Crystal & System & Functional & Result \\
\hline
the third transition state in the aqueous cleavage of the Ta-O bond of TaO(OH)2-OTaO(OH)2 (a cluster model of Ta2O5) by oxalic acid & 3 further explicit waters, etchant at 1 mol/L, a path on which the metal first binds the new group; at this point: 2 H transfers & ωB97M-V/SMD//B3LYP-D4 & Wiberg bond order between the central Ta and the leaving O 0.69; q_IAO(central Ta) 2.01 e; leaving O atom charge (IAO) -0.83 e \\
the third transition state in the aqueous cleavage of the Ta-O bond of TaO(OH)2-OTaO(OH)2 (a cluster model of Ta2O5) by HF2⁻ & 4 further explicit waters, etchant at 1 mol/L, a path on which the metal first binds the new group; at this point: 2 H transfers & ωB97M-V/SMD//B3LYP-D4 & Wiberg bond order between the central Ta and the leaving O 0.67; q_IAO(central Ta) 1.96 e; leaving O atom charge (IAO) -0.85 e \\
first transition state (TS1) along the pathway by which H3PO4 breaks the Ta–O bond of TaO(OH)2-OTaO(OH)2 (a cluster representing Ta2O5) in water & no further explicit waters, etchant at 1 mol/L, a path on which the metal first binds the new group; at this point: Ta-O forms & ωB97M-V/SMD//B3LYP-D4 & Wiberg bond order between the central Ta and the leaving O 0.86; q_IAO(central Ta) 2.04 e; leaving O atom charge (IAO) -0.81 e; Ta-O Wiberg bond order (forming bond) 0.03 \\